DFT results

When the (0 1 0) surface of Ta₂NbN₃ (Imm2) (9.0 Å film) is calculated with DFT (PBEsol), the specific surface energy is 3.46 J m⁻². When the (110) surface of GdLi (Pm-3m) (5.2 Å film) is calculated with DFT (PBE) (remark: doubtful: it includes the strain energy of another functional's geometry), the specific surface energy is 0.68 J m⁻².